Calculated properties

transition-state theory on HSE06-D3(BJ)//r2SCAN+rVV10 predicts that the reaction O-H* + Ru(tmm)(CO)3 → O-Ru(CO)3(tmm·H)* (Ru(tmm)(CO)3 = tricarbonyl(trimethylenemethane)ruthenium) on a-SiO2 with an OH site density of 4.1 sites/nm² (1.45 nm² cell, gas at 10 Pa) (remark: r2SCAN+rVV10 missed its lab check on sticking probabilities; one patch of a glass that a learned potential made; the reference surface relaxed to a lower form; the slab has a lower form) has an activation energy of the reaction from the adsorbed state, from the local Arrhenius slope at 250 °C of 0.94 eV, a log10[k(250 °C)/s⁻¹] for the adsorbed precursor state reacting of 3.0, a log10 of the back-reaction rate constant in s⁻¹ at 250 °C of 2.3 and a log10(forward TOF / s⁻¹) at 250 °C, without the back reaction of -2.6.
transition-state theory on r2SCAN+rVV10 gives the reaction HfCl4 → HfCl3* + Cl* at a full inhibitor layer of 2,2,6,6-tetramethyl-3,5-heptanedione (enol) (bound by Hthd → C11H19O2* + ½ H2; 1.3 per nm²), less one molecule per cell, on bare Cu(111) (1.48 nm² cell, gas at 10 Pa) (remark: not checked against measurements; with estimated vibrations) an activation energy of the reaction from the adsorbed state, from the local Arrhenius slope at 250 °C of 0.17 eV, a log10(ν / s⁻¹) of the reaction out of the adsorbed state at 250 °C of 13.1, a log10[k(250 °C)/s⁻¹] for the adsorbed precursor state reacting of 11.4, a log10 of the back-reaction rate constant in s⁻¹ at 250 °C of 11.2 and a log10(forward TOF / s⁻¹) at 250 °C, without the back reaction of 4.1.
transition-state theory on r2SCAN+rVV10 predicts that the reaction HfCpCl3 → C5H4Cl3Hf* + H* (by C-H scission; HfCpCl3 = trichloro(cyclopentadienyl)hafnium) at a full inhibitor layer of bis(dimethylamino)dimethylsilane (bound by SiMe2(NMe2)2 → SiC4H12N* + C2H6N*; 1.3 per nm²) on W (110), bare (1.48 nm² cell, gas at 10 Pa) (remark: not checked against measurements; the inhibitors move aside, over an unknown barrier; with estimated vibrations) has an activation energy of the reaction from the adsorbed state, from the local Arrhenius slope at 250 °C of 1.34 eV, a log10(ν / s⁻¹) of the reaction out of the adsorbed state at 250 °C of 12.2, a log10[k(250 °C)/s⁻¹] for the adsorbed precursor state reacting of -0.7, a log10 of the back-reaction rate constant in s⁻¹ at 250 °C of 4.0 and a log10 of the reaction probability at 250 °C of -14.0.
transition-state theory on optB88-vdW//r2SCAN+rVV10 gives the reaction Mo(C6H6)2 → C12H11Mo* + H* (by C-H scission, on the surface's metal atoms) at a full inhibitor layer of bis(dimethylamino)dimethylsilane (bound by SiMe2(NMe2)2 → SiC4H12N* + C2H6N*; 1.1 per nm²), less one molecule per cell, on clean (100) surface of TiN (1.78 nm² cell, gas at 10 Pa) (remark: not checked against measurements; its electronic state is in doubt; with estimated vibrations) an activation energy of the reaction from the adsorbed state, from the local Arrhenius slope at 250 °C of 1.47 eV, a log10[k(250 °C)/s⁻¹] for the adsorbed precursor state reacting of -1.4 and a log10 of the back-reaction rate constant in s⁻¹ at 250 °C of 3.6.